Calculated properties

r2SCAN with HSE06 band edges predicts that Re on Si's site in alpha-Si3N4 (space group P31c) (on the 6c site with 4 N neighbours at a mean 1.74 Å) has a highest stable charge of 2 e. PBE0-D3(BJ)//ωB97X-D3(BJ) gives the gas-phase dissociation GeHMeCl2 → GeMeCl2 + H (remark: not checked against measurements) a bond dissociation energy at 0 K of 3.27 eV. transition-state theory on r2SCAN+rVV10 predicts that the reaction SiMe3Cl → SiC3H9* + Cl* (SiMe3Cl = chlorotrimethylsilane) on bare W(110) (1.13 nm² cell, gas at 10 Pa) (remark: this method missed its lab check on sticking probabilities; with estimated vibrations) has a log10 of the net rate per site in s⁻¹, ignoring competing reactions (150 °C) of 3.3, a log10 of the net rate per site in s⁻¹, ignoring competing reactions (250 °C) of 2.7, a log10 of the net rate per site in s⁻¹, ignoring competing reactions (350 °C) of 2.3 and a log10 of the net rate per site in s⁻¹, ignoring competing reactions (450 °C) of 2.0. RPBE//rev-vdW-DF2 predicts that PF$_2$_ad → PF_ad + F_ad on RhSi(011) (MnP-type, Si-terminated, axes b < a < c) has an activation barrier from the adsorbed reactant of 0.33 eV. ωB97M-V/SMD//B3LYP-D4 gives the first transition state in the aqueous cleavage of the Si-O bond of Si(OH)3-OSn(OH)3 (a cluster model of a silicate of Sn) by HF2⁻ (3 further explicit waters, etchant at 1 mol/L, associative path; at this point: Si-F forms) a Si-O Wiberg bond order (bond to the leaving group) of 0.77, an intrinsic atomic orbital charge on the central Si of 1.88 e, an intrinsic atomic orbital charge on the leaving O of -1.05 e and a Si-F Wiberg bond order (forming bond) of 0.27. DFT-r2SCAN predicts that ferroelectric HfO$_2$ (space group Pca2_1) with yttrium on 12.5% of the cation sites filling contiguous a-normal cation layers in succession and compensated by vacancies on 3.12% of the oxygen sites (no external stress, supercell composition Hf$_{28}$Y$_4$O$_{62}$) (remark: not checked against measurements) has a Hill bulk modulus of 213 GPa and a Hill shear modulus of 96 GPa. PBE0-D3(BJ)//ωB97X-D3(BJ) predicts that the gas-phase DEA reaction SiH$_4$ + e⁻ → SiH$_3$⁻ + H (remark: not checked against measurements) has a thermochemical threshold energy at 0 K of 2.39 eV. HSE06 ΔSCF on r2SCAN+rVV10 geometries predicts that an N atom (in C9H17N2Zr; bonded to 2 C and Zr; N-C 1.44 to 1.45 Å, N-Zr 2.05 Å) of reacted ZrCp(NMe2)3 (split into C9H17N2Zr (on O) and C2H6N (on Si)) on dehydrated a-SiO$_2$ surface carrying free OH groups (1.4 per nm²) alongside strained, exposed Si atoms (surface coverage 0.69 nm⁻²) (remark: its lab check passed, but had no case like this; one small patch, and a learned potential made the glass; the surface is metastable, as it has a lower form; other products may be lower) has a core-level N 1s binding energy (from the vacuum level of the adsorbate-free surface, calibrated to one measured line) of 402.91 eV. DFT-r2SCAN gives a substrate-free layer, 0.71 nm thick, parallel to the (100) plane of cubic cobalt silicide (CoSi$_2$) (space group Fm$\bar{3}$m) (5 atomic layers thick, Si-terminated top and bottom, top side covered with 7.1 ordered F adatoms per nm², current in the [001] direction at 300 K) (remark: not checked against measurements) a ballistic conductance per width of 6.62 G₀/nm, a ballistic conductance per cross-sectional area of 0.724 ×10¹⁵ S/m², a ratio to the bulk's ballistic conductance per area of 0.914, a ratio to the bulk's conductivity (at the same constant relaxation time) of 0.630 and a ratio to the clean film's ballistic conductance (along the same crystal direction) of 0.824. optB88-vdW//rev-vdW-DF2 predicts that splitting of chemisorbed Al(CH$_2$CHCH$_2$) into a aluminum adatom and adsorbed CH$_2$CHCH$_2$ on IrAl(110) with a mixed aluminum/iridium termination (remark: this method puts whole depositions too far uphill) has a reaction energy (each species adsorbed separately) of -0.12 eV. ωB97X-D3(BJ) gives the TS for the homogeneous vapor-phase exchange of ligands that converts TiI4 and Si2H6 into TiHI3 and SiH3SiH2I (singlet path) a Ti-I distance (breaking bond) of 2.77 Å, a Ti-I Mayer bond order (breaking bond) of 0.70, a Si-H distance (breaking bond) of 1.66 Å, a Si-H Mayer bond order (breaking bond) of 0.45, a Ti-H distance (forming bond) of 1.77 Å and a Ti-H Mayer bond order (forming bond) of 0.44. DFT-HSE06 gives an Al$_\text{i}$ center in tetragonal PbTiO$_3$ (space group P4mm) (remark: a lower state may be missing; this method missed its lab check on levels) an emission width at 300 K (hole capture at charge +2) of 0.69 eV. PBEsol + transition-state theory with r2SCAN vibrations gives orthorhombic nickel silicide (NiSi) (space group Pnma) (ideal stoichiometry) (remark: the same calculation in r2SCAN missed its lab check on diffusion in compounds; a lower path may exist) a Arrhenius activation energy at 300 °C of the net-transport (not tracer) diffusivity of Si (along a) of 3.18 eV, a log10 of the net-transport (not tracer) diffusivity of Si in cm²/s at 100 °C (along a) of -44.0, a log10 of the net-transport (not tracer) diffusivity of Si in cm²/s at 300 °C (along a) of -29.0 and a log10 of the net-transport (not tracer) diffusivity of Si in cm²/s at 400 °C (along a) of -24.9. scalar-relativistic r2SCAN gives an isolated neutral Bi–Bi atom pair (lowest-lying state found, measured from the free-atom dissociation limit) (remark: not checked against measurements) an interaction energy (1 Å apart) of 468.5 eV and an interaction energy (1.1 Å apart) of 300.3 eV. LDA on r2SCAN+rVV10 geometries gives Zr(Hf) substitutional point defect at the 180° domain wall with (010) wall plane in FE orthorhombic Pca2_1 Hf$_{0.5}$Zr$_{0.5}$O$_2$ (tetragonal displacement pattern kept, in-register polar layers, alternating cation planes normal to c, defect charge state 0, fractional position (0, 0, 0) in the nonpolar parent structure, one defect for every 53 Å² of wall) (remark: not checked against measurements) a binding energy to the wall (positive if they attract) of 0.022 eV and a size of its energy difference between the two domains of 0.000 eV. r2SCAN-D4//ωB97X-D3(BJ) predicts that the gas-phase dissociative electron attachment e⁻ + GeMe3(OSiMe3) → GeMe3⁻ + OSiMe3 (remark: not checked against measurements) has a thermochemical threshold energy at 0 K of 3.41 eV. DFT-r2SCAN predicts that P substituting for Co at the coincidence interface of Si-terminated CoSi2(111) with Ru(0001) (1 solute per 0.86 nm², 7:13 surface unit cell match, twist angle 5.2°, Ru strain 2% and 2%) (remark: not checked against measurements; an idealized interface, with no sites tried inside the Ru) has a segregation energy from a substitutional site in bulk CoSi2 (negative if bound) (most stable site) of -0.40 eV. PBE0-D3(BJ) predicts that the gas-phase reaction GaBr3(py) → GaBr3 + pyridine (py: pyridine) has a Ga-N distance to the leaving ligand in the reactant of 2.043 Å, a total Wiberg-Mayer bond order to the leaving ligand of 0.47, a relaxed force constant of the bond that breaks of 131 N/m, a Bader charge on the leaving ligand in the reactant of 0.16 e and an electronic dissociation energy to unrelaxed fragments of 178 kJ/mol. ωB97M-V/C-PCM//B3LYP-D4 with no outer waters and a literature proton hydration energy predicts that the aqueous equilibrium C7H7N2⁺ ⇌ C7H6N2 + H⁺ (ligand, in any protonation state: benzimidazole) (remark: the same calculation in ωB97M-V/SMD missed its lab check) has a pKa at 25 °C of 2.3. RPBE//rev-vdW-DF2 gives the reaction Al(CH3CH(CH2)CH3)2(iPr-amd)* → Al(CH3CH(CH2)CH3)2* + iPr-amd* on Al-terminated θ-CuAl2(001) (iPr-amd: N,N'-diisopropylacetamidinate) (remark: this method puts whole depositions too far uphill) a reaction energy (each species adsorbed separately) of -0.14 eV. r2SCAN-D4//PBE0-D3(BJ) gives the gas-phase reaction RuCl3 + NH3 → RuCl2(NH2) + HCl (remark: not checked against measurements; a ground state's spin is unsure) a reaction enthalpy at 298 K of 47.5 kJ/mol. rev-vdW-DF2 predicts that SiO adsorbed on Ru(0001) precovered with 15.7 Si per nm² (1.02 nm² cell) (remark: the layer is metastable) has a shortest bond from adsorbate O to surface Si of 1.66 Å, a shortest bond from adsorbate Si to surface Si of 2.51 Å and a O-Si bond length within the adsorbate of 1.73 Å. harmonic transition-state theory on rev-vdW-DF2 gives CH$_3$CHCH$_2$* → CH$_2$CHCH$_2$* + H* on Co(0001) (remark: this method missed its lab check on barriers) a log10 of the forward rate constant in s⁻¹ (200 °C) of 8.4, a log10 of the forward rate constant in s⁻¹ (300 °C) of 9.2, a log10 of the forward rate constant in s⁻¹ (400 °C) of 9.8, a log10 of the backward rate constant in s⁻¹ (300 °C, per site at unit coverages) of 5.6 and a log10 of the reaction probability per collision from the gas (300 °C) of 0.0. transition-state theory on optB86b-vdW on rev-vdW-DF2 geometries gives one He atom on unsupported pristine monolayer TaS$_2$ in the 1H phase (remark: not checked against measurements; rough, by a factor of ten or more; no tunnelling) a log10 of the rate of crossing the barrier through the sheet in s⁻¹ (per opening, from the gas at 1 bar, 25 °C) of -48.6 and a log10 of the rate of crossing the barrier through the sheet in s⁻¹ (per opening, from the gas at 1 bar, 400 °C) of -17.8. HSE06 on r2SCAN geometries gives an O atom (bonded to 3 Ga; 3.61 Å from the defect) at an O vacancy holding one H (charge -1; as H on metal; the missing O was bonded to 3 Ga; nearest metals Ga at 1.9 Å, Ga at 2.0 Å, Ga at 2.6 Å, Ga at 3.2 Å and Ga at 3.4 Å) in amorphous In-Ga-O with In:Ga = 1:5 (remark: such values missed their lab check; a learned potential made the glass; metals trap two of the electrons, and in HSE06 such forms are almost never as stable as charge +1) a quadrupole coupling C_Q of ¹⁷O of 4.39 MHz. binary-encounter-Bethe (BEB) theory on Hartree-Fock orbitals with an ωB97M-V threshold gives gaseous TeH(OEt) (name: ethoxohydridotellurium) (remark: not checked against measurements) a total electron-impact ionization cross section at 70 eV of 11.9 Å², a total electron-impact ionization cross section at 100 eV of 11.5 Å², a total electron-impact ionization cross section at 200 eV of 8.97 Å², a total electron-impact ionization cross section at 500 eV of 5.20 Å² and a total electron-impact ionization cross section at 1000 eV of 3.14 Å². r2SCAN+rVV10 gives a polar o-phase (Pca21) Hf$_{0.5}$Zr$_{0.5}$O$_2$ (001) film with 6 layers of metal ions and vacuum on both sides (polar axis c, Hf and Zr in alternate planes, 1×2 cell, with 2 × (OH⁻ added on the positive face and H⁺ added on the negative face), doped with 1 Si for Hf per 53 Å² cell, dopants in the outermost cation layer at the polarization's positive face) (remark: not checked against measurements; sensitive to the arrangement of H) a change on doping in the vacuum-level step (polarization's positive face minus polarization's negative face) of -0.15 eV. LAK ΔSCF on r2SCAN geometries gives an O atom (of a hydroxyl; neighbours Ga at 2.06 Å (which has 5 O), Zn at 2.07 Å (4 O), In at 2.36 Å (5 O); H at 0.976 Å; 0.98 Å from the defect) at an O vacancy holding two H (charge +2; as one H on metal and a hydroxyl; the missing O was bonded to 1 In, 1 Ga and 1 Zn; nearest metals Ga at 2.1 Å, Zn at 2.5 Å, In at 2.7 Å, Zn at 3.3 Å and Ga at 3.5 Å) in amorphous In-Ga-Zn-O (In:Ga:Zn = 1:3:6) (remark: a learned potential made the glass; without the cell's charged background, about 0.2 eV higher per unit of positive charge) a core-level O 1s binding-energy shift (relative to its element's mean in the defect-free film) of 1.56 eV. B2GP-PLYP-D3(BJ)//ωB97X-D3(BJ) predicts that gaseous Mo(O)H (name: hydridooxomolybdenum) (remark: the doublet is spin-contaminated, so the true gap may differ much) has an electronic energy of the doublet relative to the quartet of 0.38 eV. ωB97M-V//ωB97X-D3(BJ) predicts that F atom loss from gaseous WHF$_4$ to form WHF$_3$ (remark: not checked against measurements) has a bond dissociation energy at 0 K of 4.88 eV. r2SCAN+rVV10 predicts that a surface Al atom (bonded to 6 Ru and 4 Al, and to Al of the adsorbate; 0.1 Å below the adsorbate-free surface's top heavy atom) beside intact adsorbed Al(NMe2)3 on bare, unpassivated (110) RuAl (surface coverage 1.00 nm⁻²) has a shortest bond length Al-Ru of 2.50 Å, a longest bond length Al-Ru of 2.62 Å, a shortest bond length Al-Al of 2.83 Å, a longest bond length Al-Al of 2.97 Å and a bond length Al-Al (to the adsorbate) of 2.73 Å. DFT-HSE06 gives the v$_\text{O}$–v$_\text{Hf}$ pair in hafnon (HfSiO$_4$) (charge -3, spin 1/2, about Cs symmetry, nucleus: Hf with 8 O at 2.11 to 2.26 Å, 3.65 Å from the atom with the most spin) a net spin on the atom (in its Voronoi cell) of 0.012 electrons, a net s spin on the atom (in its PAW sphere) of 0.001 electrons, a net p spin on the atom (in its PAW sphere) of 0.001 electrons and a net d spin on the atom (in its PAW sphere) of 0.010 electrons.